| compound | space group | case | functional | result |
|---|---|---|---|---|
| TiSrN2O8 | C2/c | -1.2% biaxial strain in the (100) plane | CHGNet 0.3.0+D3(BJ) (machine-learned potential) | cell volume per atom 11.3 A^3/atom |
| Re2YLaCSi2 | Cm | - | PET-OMat-S (machine-learned potential) | bulk modulus B 119 GPa |
| Tl2PBi | I-42d | - | DFT (PBEsol) | cell volume per atom 32.8 A^3/atom |
| PdK2S2 | Cmc21 | - | DFT (PBEsol) | cell volume per atom 24.3 A^3/atom |
| Bi2Ca2O7 | C2/m | - | hybrid DFT (HSE06) | calculated band gap E_g 2.53 eV |
| Cu2InAlSe4 | C2 | - | PET-OMat-S (machine-learned potential) | cell volume per atom 23.7 A^3/atom |
| Al5Nb | R32 | - | HSEsol | lowest zone-center optical phonon frequency (negative if imaginary) 159.1 cm^-1 |
| C4O2Se4 | P21/c | - | SCAN | calculated minimum direct band gap 2.808 eV |